First-principles data

Calculations on a neutral vacancy on the O sublattice (2-fold site) in glaserite-type Ru<sub>2</sub>NaRb<sub>3</sub>O<sub>8</sub> (42-atom cell) with PBEsol yield a net spin moment of the cell of 12 μB and a largest spin moment on one atom of 0.944 μB.

With PBEsol, we obtain for Mn8Os2SiGe (C2/m) (remark: doubtful: it relaxed to a cell whose proportions differ from the given one's by over 8%) a bulk modulus of 197 GPa.

With rVV10, we obtain for neutral Si on the Co site in HfCoFeSi<sub>2</sub> (I-4m2) (25-atom cell, from the pure elements) (remark: doubtful: it includes the strain energy of another functional's geometry) a formation energy of 2.09 eV.

Calculations on the (110) surface of TiRuFeAl (F-43m) (4.2 Å film) with r²SCAN (remark: doubtful) yield a density of states within about 0.2 eV of the Fermi level of 0.696 states/eV per atom, a spin polarisation near the Fermi level of -32.89 % and a largest spin moment on one atom of 2.621 μB.